Formula	Symmetry	System	Functional	Remark	Result
gaseous SeH(nPr)	-	-	PBE0-D3(BJ)	-	dipole moment μ 1.62 D; HOMO energy, E_HOMO -6.44 eV; theoretical E_LUMO − E_HOMO 6.06 eV; zero-point correction 267.6 kJ mol⁻¹; standard molar entropy at 298 K 335 J/(mol K); ω of the strongest IR band (harmonic) 3120 cm-1
amorphous HfO2 with 6.7 F per nm²	-	inhibitor layer of aniline (bound by aniline → aniline*), 1.19 nm² cell, 0.8 molecules per nm²	transition-state theory on rev-vdW-DF2//r²SCAN+rVV10	r2SCAN+rVV10 missed its lab check on layers' densities and losses; one patch of a glass that a learned potential made; the slab has a lower form	log10 of the molecular desorption rate constant in s⁻¹ at 150 °C 3.0; log10 of the molecular desorption rate constant in s⁻¹ at 250 °C 5.8; log10 of the molecular desorption rate constant in s⁻¹ at 350 °C 7.6; log10 of the molecular desorption rate constant in s⁻¹ at 450 °C 9.0
gaseous RuI(CO)⁻	-	triplet, anion of: carbonyliodoruthenium	ωB97X-D3(BJ)	-	ZPE correction 0.224 eV; smallest harmonic wavenumber 51 cm-1; largest harmonic wavenumber 1926 cm-1
cubic scandium oxide	-	nearest-neighbor V_O–F_O pair, most favourable atomic arrangement for each defect charge	DD-r²SCAN	not checked against measurements	lowest principal value of the force dipole tensor at defect charge q = +1, Fermi level at the top of the valence band (positive when it dilates the crystal) 0.2 eV; middle eigenvalue of the elastic dipole tensor, charge state +1, EF at the valence band maximum (positive for lattice expansion) 0.9 eV; highest elastic dipole principal value for the defect with charge +1, Fermi level at the top of the valence band (expansion positive) 2.5 eV
the reaction 2 PtCl2(CO)2(g) + 8 SiHCl3(g) → Pt2Si(s) + 7 SiCl4(g) + 4 CO(g) + 4 H2(g)	-	-	ωB97M(2) with measured sublimation enthalpies and rev-vdW-DF2's formation energy of the solid	the same calculation in ωB97M-V missed its lab check	ΔH(298 K) of reaction -4.28 eV
Si-doped, O-deficient polar orthorhombic Pca2_1 HfO2 with Si on 3.12% of cation sites and uncompensated vacancies on 1.56% of O sites	-	zero external stress, one Hf31SiO63 SQS supercell, one domain, index 1 for the long axis and 3 for the polar axis, pointing along P relative to fluorite	PBEsol	not checked against measurements	piezoelectric coefficient e33 -1.47 C/m2; piezoelectric coefficient e31 -1.48 C/m2; piezoelectric coefficient e32 -1.24 C/m2; piezoelectric coefficient e15 -0.26 C/m2; piezoelectric coefficient e24 0.78 C/m2
the reaction CHCO* → CH* + CO* on Rh(211)	-	-	harmonic transition-state theory on rev-vdW-DF2	this method missed its lab check on barriers	log₁₀ of the forward rate constant kf (s⁻¹) at 200 °C 7.1; log₁₀ of the forward rate constant kf (s⁻¹) at 300 °C 8.3; log₁₀ of the forward rate constant kf (s⁻¹) at 400 °C 9.1; log10(k_rev/s⁻¹) at 300 °C, per site at unit coverages -0.2
gas-phase negative ion formation via e⁻ + FSO3H → HOSFO + O⁻	-	parent molecule: fluorosulfonic acid	ωB97M-V//ωB97X-D3(BJ)	not checked against measurements	thermodynamic threshold energy at 0 K 2.79 eV
Zn substituting for Al at the Σ5 (310)[001] symmetric tilt grain boundary in RuAl with the CsCl structure	-	one impurity atom per 0.84 nm²	PBEsol	not checked against measurements	change in ideal work of separation per segregant atom, Rice-Wang thermodynamic model, segregant at its most favourable site on either fracture surface (negative if embrittling) -0.06 eV
Mo (molybdenum)	#229	tensile loading in the [110] direction, uniaxial stress state	r2SCAN	past the first instability in r2SCAN	strain energy at 22.5% tensile strain 517.6 meV per atom; strain energy at 25% tensile strain 611.1 meV per atom; strain energy at 27.5% tensile strain 706.4 meV per atom; strain energy at 30% tensile strain 802.7 meV per atom; strain energy at 32.5% tensile strain 898.8 meV per atom; strain energy at 35% tensile strain 994.0 meV per atom
TaCl5 on chlorinated r-TiO2(110) with terminal and bridging Cl densities of 2.6 and 2.6 nm⁻²	-	adsorbed without dissociation, 0.87/nm²	rev-vdW-DF2//r²SCAN+rVV10	not checked against measurements; depends on the slab's thickness	adsorption energy (negative if bound) -0.85 eV
Y-doped tetragonal (P42/nmc) Hf0.5Zr0.5O2 with Y on 6.25% of cation sites and compensating vacancies on 1.56% of O sites	-	relaxed lattice parameters and positions (zero stress), one Hf15Zr15Y2O63 SQS, no configurational averaging	r²SCAN+rVV10	this method missed its lab check	relative energy with respect to the ferroelectric Pca2_1 phase 19.3 meV per formula unit
non-crystalline SiO2	-	reaction Si-O + H2S → Si-SH + H-O of one molecule with one Si-O bond, at a typical Si–O–Si linkage of 142°, breaking bond 1.62 Å, target Si bonded to 4 O, leaving O to 2 Si	PBE0-D3(BJ) on r²SCAN+rVV10 geometries	a learned potential made the glass	theoretical HOMO–LUMO gap at Γ of the initial molecule-free cell 8.30 eV; theoretical Γ-point electronic gap of the cell in the initial state (molecule in place, not yet reacted) 6.13 eV; theoretical Γ-point band gap of the cell at the transition state 6.48 eV; theoretical Γ–Γ gap of the periodic cell in the product configuration 6.19 eV
WO3 (tungsten trioxide)	#14	Li_i defect, each chemical potential set to the energy per atom of the pure element	HSE06	a lower state may be missing; not checked against measurements	midgap formation energy -3.61 eV; preferred defect charge q with the electron chemical potential at mid-gap 1 e; defect formation energy at the valence band maximum (q = +1) -5.17 eV; defect formation energy at the valence band maximum (q = 0) -2.16 eV
SiH4 adsorbed on the amorphous InGaZnO4 surface carrying 6.9 OH per square nanometre	-	adsorbed without dissociation, 0.86/nm²	rev-vdW-DF2//r²SCAN+rVV10	not checked against measurements; one small patch, and a learned potential made the glass; the surface is metastable, as it has a lower form	adsorption energy (negative if bound) -0.31 eV
Pca2_1 Hf0.5Zr0.5O2 (111) slab in vacuum (5 cation layers)	-	polarization along the c axis, alternating Hf/Zr layers, per 45 Å² surface cell: 2 adsorbed H2O per side, 1 H⁺ moved from the positive to the negative side	one-shot HSE06 on r²SCAN+rVV10 orbitals and geometries	this method missed its lab check; sensitive to the arrangement of H; the k-mesh can miss a band edge	ionisation energy from the bulk band edge (polarisation's positive face) 6.95 eV; ionization energy (IE) from the bulk VBM at the face with negative polarization charge 7.01 eV
gaseous propane (C3H8)	-	C atom (bonded to 3 H and C; one of 2 alike), isolated molecule	HSE06 ΔSCF on r²SCAN+rVV10 geometries	-	carbon 1s ionisation energy referred to the vacuum level and calibrated against one measured line 290.54 eV; ΔEB(C 1s) relative to C bound to 4 H in CH4(g) -0.30 eV
AlN (wurtzite), Sc content 8.33% of cation sites	-	(0001) film, +1% epitaxial strain, one Al44Sc4N48 SQS supercell, single-domain state	r2SCAN	not checked against measurements	elastic stiffness C11 361 GPa; elastic stiffness C12 129 GPa; elastic stiffness C13 113 GPa; elastic stiffness C33 303 GPa; elastic stiffness C44 121 GPa
Al (aluminum)	#225	Cu_Al + H_i defect complex, supercell with 108 lattice sites	RPBE on rescaled r²SCAN geometries	not checked against measurements; takes r2SCAN's k-mesh correction, which is too large for this functional	Eb of the most stable configuration found (Eb > 0 for attraction) 0.039 eV
gas-phase dissociative ionization e⁻ + SbH2(NMe2) → SbH2 + NMe2⁺ + 2 e⁻	-	-	B2GP-PLYP-D3(BJ)//ωB97X-D3(BJ)	not checked against measurements; a ground state's spin is unsure; the ion is taken intact, though it has a lower isomer	thermodynamic threshold energy at 0 K 10.87 eV
clean Si(100)-p(2×2) with buckled dimers	-	C atom (in C4H10Ga; bonded to 3 H and C; one of 2 alike) of reacted GaEt3 (split into C4H10Ga (on Si) and C2H5 (on Si)), adsorbed at an areal density of 0.85/nm²	HSE06 ΔSCF on r²SCAN+rVV10 geometries	not checked against measurements; other products may be lower	ΔEB(C 1s) relative to C bound to 3 H and C in the free Ga(C2H5)3 molecule -0.86 eV
C2H2(ads) → CHC(ads) + H(ads) on the Ir(211) surface	-	-	harmonic transition-state theory on RPBE//rev-vdW-DF2	-	log₁₀ of the forward rate constant kf (s⁻¹) at 200 °C 9.4; log₁₀ of the forward rate constant kf (s⁻¹) at 300 °C 10.1; log₁₀ of the forward rate constant kf (s⁻¹) at 400 °C 10.6; log10(k_rev/s⁻¹) at 300 °C, per site at unit coverages 5.4; log10 of the probability of reaction per surface impingement from the gas at 300 °C 0.0
CoSi2 (cobalt disilicide)	#225	Sn_Co defect	LAK + defect scattering theory	not checked against measurements	Δρ0/c in the dilute limit 5.22 μΩ cm per at.%
(10-10) surface of AlN with one NH2 group bonded to each outermost aluminum and one hydrogen atom to each outermost nitrogen	-	band of the rock of NH2 bonded to Al (mixed with the Al-N stretch of NH2 bonded to Al; motion of the slab's own bonds; 7 modes per cell) at the reacting site before the step N-H* + HfCl4 → N-HfCl3* + HCl, 0.9 nm² surface cell	PBEsol	not checked against measurements	surface-normal component of the infrared intensity per cell 66 km/mol